formula; case; method; remark; result
a-SiO₂ (4.1 OH/nm²); "reaction O-H* + RuCpEt(CO)2 → O-Ru(C5H5)(CO)2* + C2H6 (RuCpEt(CO)2 = dicarbonyl(cyclopentadienyl)(ethyl)ruthenium) at a full inhibitor layer of (dimethylamino)trimethylsilane (bound by SiMe3(NMe2) + H* → SiC3H9* + C2H7N; 2.8 per nm²), less one molecule per cell,, 1.45 nm² cell, gas at 10 Pa"; transition-state theory on r2SCAN+rVV10; "not checked against measurements; a spectator ligand has slipped on or left its metal; one patch of a glass that a learned potential made; the slab has a lower form; with estimated vibrations"; "log10 of the frequency factor for reaction of the adsorbed molecule in s⁻¹ at 250 °C 12.8; base-10 logarithm of the unimolecular rate constant from the adsorbed state in s⁻¹ at 250 °C -12.3"
a-Al₂O₃ (7.2 OH/nm²); "reaction O-H* + Ru(tmm)(CO)3 → O-Ru(CO)3(tmm·H)* (Ru(tmm)(CO)3 = tricarbonyl(trimethylenemethane)ruthenium) at a full inhibitor layer of acetic acid (bound by AcOH + OH* → C2H3O2* + H2O; 5.4 per nm²), 1.11 nm² cell, gas at 10 Pa"; transition-state theory on r2SCAN+rVV10; "not checked against measurements; a surface atom is drawn up, over an unknown barrier; from a constrained structure, not a true saddle; one patch of a glass that a learned potential made; the reference layer relaxed to a lower form; the slab has a lower form; with estimated vibrations"; "log10 of the frequency factor for reaction of the adsorbed molecule in s⁻¹ at 250 °C 12.0; base-10 logarithm of the unimolecular rate constant from the adsorbed state in s⁻¹ at 250 °C -25.1"
bare Cu(111); "reaction HfI4 → HfI3* + I* at a full inhibitor layer of butanethiol (bound by BuSH → C4H9S* + ½ H2; 6.1 per nm²), less one molecule per cell,, 1.48 nm² cell, gas at 10 Pa"; transition-state theory on r2SCAN+rVV10; "not checked against measurements; from a constrained structure, not a true saddle; includes a rearrangement of the surface; the inhibitors move aside, over an unknown barrier; the top may be a constrained point on the way into the layer; with estimated vibrations"; "log10 of the frequency factor for reaction of the adsorbed molecule in s⁻¹ at 250 °C 12.1; base-10 logarithm of the unimolecular rate constant from the adsorbed state in s⁻¹ at 250 °C 2.0"
clean TiN(100) surface; "reaction [C5H7O2]* + Mo(PhEt)2 → [C5H7O2]Mo(PhEt)* + PhEt (Mo(PhEt)2 = bis(ethylbenzene)molybdenum) at a full inhibitor layer of acetylacetone (enol) (bound by Hacac → C5H7O2* + ½ H2; 3.4 per nm²), less one molecule per cell,, 1.78 nm² cell, gas at 10 Pa"; transition-state theory on r2SCAN+rVV10; "not checked against measurements; from a constrained structure, not a true saddle; its electronic state is in doubt; with estimated vibrations"; "log10 of the frequency factor for reaction of the adsorbed molecule in s⁻¹ at 250 °C 12.8; base-10 logarithm of the unimolecular rate constant from the adsorbed state in s⁻¹ at 250 °C -15.9"
clean (110) surface of molybdenum; "reaction GaMe3 → GaMe2* + Me* (GaMe3 = trimethylgallium) at a full inhibitor layer of butanethiol (bound by BuSH → C4H9S* + ½ H2; 5.9 per nm²), 1.54 nm² cell, gas at 10 Pa"; transition-state theory on r2SCAN+rVV10; "not checked against measurements; a higher saddle may lie on the way; from a constrained structure, not a true saddle; the inhibitors move aside, over an unknown barrier; the top may be a constrained point on the way into the layer; with estimated vibrations"; "log10 of the frequency factor for reaction of the adsorbed molecule in s⁻¹ at 250 °C 10.9; base-10 logarithm of the unimolecular rate constant from the adsorbed state in s⁻¹ at 250 °C -10.8"
OH-terminated wz-CoO(0001), 5.7 bridge-bonded OH per nm², a model for cobalt's native oxide; "reaction HfCl4 → HfCl3* + Cl* at a full inhibitor layer of acetic acid (bound by AcOH + OH* → C2H3O2* + H2O; 5.7 per nm²), less one molecule per cell,, 1.40 nm² cell, gas at 10 Pa"; transition-state theory on r2SCAN+rVV10; "not checked against measurements; from a constrained structure, not a true saddle; with estimated vibrations"; "log10 of the frequency factor for reaction of the adsorbed molecule in s⁻¹ at 250 °C 13.1; base-10 logarithm of the unimolecular rate constant from the adsorbed state in s⁻¹ at 250 °C 10.0"
amorphous Si3N4 with 4.3 NH2 and 4.3 NH per nm²; "reaction Ru(tmm)(CO)3 → Ru(tmm)(CO)2* + CO (Ru(tmm)(CO)3 = tricarbonyl(trimethylenemethane)ruthenium) at a full inhibitor layer of acetylacetone (enol) (bound by Hacac + NH2* → C5H7O2* + NH3; 3.4 per nm²), less one molecule per cell,, 1.16 nm² cell, gas at 10 Pa"; transition-state theory on r2SCAN+rVV10; "not checked against measurements; from a constrained structure, not a true saddle; its edge-sharing tetrahedra may be unusually reactive; one patch of a glass that a learned potential made; the slab has a lower form; with estimated vibrations"; "log10 of the frequency factor for reaction of the adsorbed molecule in s⁻¹ at 250 °C 13.5; base-10 logarithm of the unimolecular rate constant from the adsorbed state in s⁻¹ at 250 °C -4.6"
Cu₂O(100) with 5.6 bridging OH/nm² (model of native copper oxide); "reaction HfCl4 → HfCl3* + Cl* at a full inhibitor layer of butanethiol (bound by BuSH + OH* → C4H9S* + H2O; 5.6 per nm²), 1.43 nm² cell, gas at 10 Pa"; transition-state theory on r2SCAN+rVV10; "not checked against measurements; from a constrained structure, not a true saddle; with estimated vibrations"; "log10 of the frequency factor for reaction of the adsorbed molecule in s⁻¹ at 250 °C 12.5; base-10 logarithm of the unimolecular rate constant from the adsorbed state in s⁻¹ at 250 °C -21.5"
clean (0001) surface of ruthenium; "reaction AlMe2(OiPr) → AlMe(OiPr)* + Me* (AlMe2(OiPr) = isopropoxodimethylaluminium) at a full inhibitor layer of acetic acid (bound by AcOH → C2H3O2* + ½ H2; 7.6 per nm²), 1.57 nm² cell, gas at 10 Pa"; transition-state theory on r2SCAN+rVV10; "not checked against measurements; from a constrained structure, not a true saddle; with estimated vibrations"; "log10 of the frequency factor for reaction of the adsorbed molecule in s⁻¹ at 250 °C 13.1; base-10 logarithm of the unimolecular rate constant from the adsorbed state in s⁻¹ at 250 °C -29.6"
a-HfO₂ (6.7 OH/nm²); "reaction O-[C3H9Si]* + Ru(EtCp)2 → O-Ru(EtCp)* + [C3H9Si]EtCp (Ru(EtCp)2 = bis(ethylcyclopentadienyl)ruthenium) at a full inhibitor layer of (dimethylamino)trimethylsilane (bound by SiMe3(NMe2) + H* → SiC3H9* + C2H7N; 2.5 per nm²), 1.19 nm² cell, gas at 10 Pa"; transition-state theory on r2SCAN+rVV10; "not checked against measurements; from a constrained structure, not a true saddle; one patch of a glass that a learned potential made; with estimated vibrations"; "log10 of the frequency factor for reaction of the adsorbed molecule in s⁻¹ at 250 °C 12.5; base-10 logarithm of the unimolecular rate constant from the adsorbed state in s⁻¹ at 250 °C -35.5"
amorphous-like RuO₂ layer on Ru(0001) with 3.8 surface OH per nm² (modelling Ru's native oxide); "reaction Hf(NMe2)4 → C8H23HfN4* + H* (by C-H scission; Hf(NMe2)4 = tetrakis(dimethylamido)hafnium) at a full inhibitor layer of aniline (bound by aniline + OH* → C6H6N* + H2O; 3.8 per nm²), 1.57 nm² cell, gas at 10 Pa"; transition-state theory on r2SCAN+rVV10; "not checked against measurements; an unconfirmed saddle; one patch of a glass that a learned potential made; with estimated vibrations"; log10 of the frequency factor for reaction of the adsorbed molecule in s⁻¹ at 250 °C 10.0
clean (110) surface of tungsten; "reaction HfCl4 → HfCl4* (between the inhibitors) at a full inhibitor layer of diethyl disulfide (bound by Et2S2 → 2 C2H5S*; 2.7 per nm²), less one molecule per cell,, 1.48 nm² cell, gas at 10 Pa"; transition-state theory on r2SCAN+rVV10; "not checked against measurements; from a constrained structure, not a true saddle; the inhibitors move aside, over an unknown barrier; the top may be a constrained point on the way into the layer; with estimated vibrations"; "log10 of the frequency factor for reaction of the adsorbed molecule in s⁻¹ at 250 °C 12.1; base-10 logarithm of the unimolecular rate constant from the adsorbed state in s⁻¹ at 250 °C 12.0"
a-TiO₂ (4.1 OH/nm²); "reaction Ru(tmm)(CO)3 → Ru(tmm)(CO)2* + CO (Ru(tmm)(CO)3 = tricarbonyl(trimethylenemethane)ruthenium) at a full inhibitor layer of acetic acid (bound by AcOH + OH* → C2H3O2* + H2O; 4.1 per nm²), less one molecule per cell,, 1.46 nm² cell, gas at 10 Pa"; transition-state theory on r2SCAN+rVV10; "not checked against measurements; from a constrained structure, not a true saddle; one patch of a glass that a learned potential made; with estimated vibrations"; "log10 of the frequency factor for reaction of the adsorbed molecule in s⁻¹ at 250 °C 12.7; base-10 logarithm of the unimolecular rate constant from the adsorbed state in s⁻¹ at 250 °C -3.7"
amorphous MoO3 with 4.1 OH per nm² (a model of molybdenum's native oxide); "reaction [C2H5O]* + Hf(NMe2)4 → NMe2* + [C2H5O]Hf(NMe2)3 (Hf(NMe2)4 = tetrakis(dimethylamido)hafnium) at a full inhibitor layer of ethanol (bound by EtOH + OH* → C2H5O* + H2O; 3.4 per nm²), less one molecule per cell,, 1.46 nm² cell, gas at 10 Pa"; transition-state theory on r2SCAN+rVV10; "not checked against measurements; a higher saddle may lie on the way; a structure isn't fully relaxed; from a constrained structure, not a true saddle; one patch of a glass that a learned potential made; with estimated vibrations"; "log10 of the frequency factor for reaction of the adsorbed molecule in s⁻¹ at 250 °C 13.1; base-10 logarithm of the unimolecular rate constant from the adsorbed state in s⁻¹ at 250 °C 7.7"
clean (111) surface of platinum; "reaction Ru(tmm)(CO)3 → C7H5O3Ru* + H* (by C-H scission; Ru(tmm)(CO)3 = tricarbonyl(trimethylenemethane)ruthenium) at a full inhibitor layer of acetylacetone (enol) (bound by Hacac → C5H7O2* + ½ H2; 2.4 per nm²), 1.67 nm² cell, gas at 10 Pa"; transition-state theory on r2SCAN+rVV10; "not checked against measurements; with estimated vibrations"; "log10 of the frequency factor for reaction of the adsorbed molecule in s⁻¹ at 250 °C 11.8; base-10 logarithm of the unimolecular rate constant from the adsorbed state in s⁻¹ at 250 °C -13.4"
a-Ta₂O₅ (4.7 OH/nm²); "reaction [C4H12NSi]* + Ru(tmm)(CO)3 → [C4H12NSi]Ru(tmm)(CO)2* + CO (Ru(tmm)(CO)3 = tricarbonyl(trimethylenemethane)ruthenium) at a full inhibitor layer of bis(dimethylamino)dimethylsilane (bound by SiMe2(NMe2)2 + H* → SiC4H12N* + C2H7N; 3.1 per nm²), less one molecule per cell,, 1.27 nm² cell, gas at 10 Pa"; transition-state theory on r2SCAN+rVV10; "not checked against measurements; an unconfirmed saddle; one patch of a glass that a learned potential made; the slab has a lower form; with estimated vibrations"; "log10 of the frequency factor for reaction of the adsorbed molecule in s⁻¹ at 250 °C 12.9; base-10 logarithm of the unimolecular rate constant from the adsorbed state in s⁻¹ at 250 °C -5.2"